Computed values

HCOO(ads) on Rh(111) (1.9 CH3C5H4/nm² preadsorbed), surface cell area 1.57 nm² by r2SCAN+rVV10//rev-vdW-DF2 (remark: the same calculation in rev-vdW-DF2 missed its lab check on clean surfaces; the slab's lower magnetic state isn't used) → formation energy (against H2O(g), CH4(g) and H2(g)) 1.07 eV
OH adsorbed on Ir(211) precovered with 14.6 F per nm², 1.09 nm² cell by RPBE//rev-vdW-DF2 (remark: the same calculation in rev-vdW-DF2 missed its lab check on clean surfaces; the layer rearranges into a higher form than its reference, and a lower one may exist; the layer has a lower arrangement that the search missed) → formation energy (against H2O(g) and H2(g)) 1.06 eV, change in adsorption energy from the clean surface (positive if weaker) 1.36 eV
SiH2CH3 adsorbed on Ni/Si-terminated NiSi(111) precovered with 1.9 (Cp) per nm², 1.54 nm² cell by r2SCAN+rVV10//rev-vdW-DF2 (remark: the same calculation in rev-vdW-DF2 missed its lab check on clean surfaces) → formation energy (against CH4(g), SiH4(g) and H2(g)) -0.78 eV
CH₃CH₂C adsorbed on the Al-terminated Ni₂Al₃(101̄1) surface by rev-vdW-DF2 (remark: this method missed its lab check) → formation energy (against CH4(g) and H2(g)) 1.47 eV
chlorine substituting for oxygen in amorphous InGaZnO₄ with a low density of 4.75 g/cm³, site: O, original neighbors: Zn 1.95 Å, Zn 2.00 Å, Zn 2.05 Å, In 2.06 Å, Fermi level: CBM, reference states: ½Cl₂ and ½O₂ by hybrid DFT (HSE06) (remark: a learned potential made the glass; not checked against measurements; one site in one model; includes a lasting rearrangement of the glass) → formation energy (charge +1) 1.21 eV
a Si vacancy near the interface of SiO2 on the polar faces of 4H-SiC (model 4), 6.4 Å into the 4H-SiC from interface 2, the C face, (000-1), of 4H-SiC against SiO2, at a site bonded to 4 C, Fermi level at the VBM of 4H-SiC, against Si by DFT (r2SCAN) (remark: one site in one model; not checked against measurements) → formation energy (charge -1) 8.55 eV, formation energy (charge -2) 10.61 eV, formation energy (charge -3) 13.05 eV, formation energy (charge -4) 15.95 eV
oxygen adatom on Si-terminated NiSi₂(111) bearing 15.6 preadsorbed Si atoms per square nanometre, surface cell area 1.15 nm² by RPBE//rev-vdW-DF2 (remark: the same calculation in rev-vdW-DF2 missed its lab check on clean surfaces) → formation energy (against H2O(g) and H2(g)) -0.26 eV, change in adsorption energy from the clean surface (positive if weaker) -0.37 eV
N interstitial near the SiO₂/Si₃N₄ interface, 1.3 Å into the amorphous Si3N4 from interface 1, bonded to 1 N + 1 Si at charge +1, bonded to 1 N + 2 Si at charge -1, Fermi level at the VBM of amorphous Si3N4, against N2 molecules by DFT (r2SCAN) (remark: one site in one model; not checked against measurements) → formation energy (charge +1) 2.36 eV, formation energy (charge 0) 2.41 eV, formation energy (charge -1) 4.44 eV
interstitial H near the interface of Si2N2O on Si(001), 4.5 Å into the amorphous Si2N2O from interface 2, bonded to 1 N at charge +1, bonded to 1 N at charge -1, Fermi level at the VBM of Si, against H2 molecules by DFT (r2SCAN) (remark: one site in one model; its depth differs with its charge; not checked against measurements) → formation energy (charge +1) -1.04 eV
N on O's site near the interface of amorphous SiO2 on amorphous InGaZnO4, 1.3 Å into the amorphous InGaZnO4 from interface 1, at a site bonded to 1 Ga + 2 In, Fermi level at the VBM of amorphous InGaZnO4, against N2 molecules and O2 molecules by hybrid DFT (HSE06) (remark: one site in one model; not checked against measurements) → formation energy (charge 0) 4.56 eV, formation energy (charge -1) 6.72 eV
H interstitial near the interfaces of a ZrO₂/SiO₂/Si(001) gate stack, 2.7 Å into the amorphous SiO2 from interface 3, the second interface of SiO2 with ZrO2, bonded to 1 O at charge +1, bonded to 1 Si at charge -1, Fermi level at the VBM of Si, against H2 molecules by HISS (remark: one site in one model; not checked against measurements) → formation energy (charge +1) -0.33 eV
O_i point defect near the interface of a-HfO₂ on a-InGaZnO₄, a-HfO₂, 5.5 Å from interface 2, bonding 2 Hf + 1 O (charge +2) / 3 Hf (charge -2), E_F = E_v of a-InGaZnO₄, vs. the O₂ molecule by hybrid DFT (HSE06) (remark: one site in one model; the defect moves or rebonds away from this site; not checked against measurements) → formation energy (charge +2) -1.92 eV, formation energy (charge 0) 0.77 eV
Al(N(CH3)2)Cp adsorbed on Al/Cu-terminated θ-CuAl2(101) by rev-vdW-DF2 (remark: this method missed its lab check) → formation energy (against Al(s), CH4(g), NH3(g) and H2(g)) 5.84 eV
F_O in amorphous In-Ga-Zn-O (In:Ga:Zn = 1:3:2), at an O site with original Ga–O bond lengths of 1.85, 1.87 and 1.89 Å, E_F at the CBM, referenced to ½F₂ and ½O₂ by hybrid DFT (HSE06) (remark: a learned potential made the glass; not checked against measurements; one site in one model) → formation energy (charge +1) 0.68 eV
N on O's site near the interface of amorphous Al2O3 on amorphous InGaZnO4, 1.8 Å into the amorphous InGaZnO4 from interface 2, at a site bonded to 2 In + 2 Zn, Fermi level at the VBM of amorphous InGaZnO4, against N2 molecules and O2 molecules by DFT (r2SCAN) (remark: one site in one model; not checked against measurements) → formation energy (charge +1) 4.26 eV, formation energy (charge 0) 4.80 eV, formation energy (charge -1) 5.62 eV
O vacancy near the a-Al₂O₃/ZnO(112̄0) interface, interface 1, 5.3 Å into a-Al₂O₃, site CN = 3 (Al), ε_F at VBM of ZnO, μ set by the O₂ molecule by DFT (r2SCAN) (remark: one site in one model; not converged with the cell's size; not checked against measurements) → formation energy (charge +1) 4.62 eV